formula & symmetry & system & theory & ionization energy [eV] \\
\hline
CdAlSbTe & R3m & (11-20) surface & r²SCAN+rVV10 & 5.31 \\
NaGaSe2 (sodium gallium selenide) & I4/mcm & (110) surface & r2SCAN & 4.29 \\
La5ThW2O13Cl5 & P-1 & (100) surface & r²SCAN+rVV10 & 6.51 \\
Ac2MgHfTe6 (actinium magnesium hafnium telluride) & P21/c & (001) surface & r²SCAN+rVV10 & 5.29 \\
Mg2BeZn3P4 (magnesium beryllium zinc phosphide) & P-3m1 & (0001) surface & r2SCAN & 4.64 \\
KLuTe2 & R-3m & (10-14) surface & r2SCAN & 4.72 \\
Cu2Ti2O5 & P-1 & (010) surface & r2SCAN & 5.52 \\
ZnBeSe2 & I-42d & (102) surface & r2SCAN & 6.12 \\
Zr5O4N4 & F-43m & (100) surface & r2SCAN & 5.34 \\
GeSbTe2I & P321 & (0001) surface & r²SCAN+rVV10 & 5.39 \\
BaSrSn intermetallic & Pnma & (001) surface & PBEsol & 2.30 \\
CuTaO3 (copper tantalum oxide) & P21/c & (11-1) surface & r²SCAN+U+rVV10 & 6.00 \\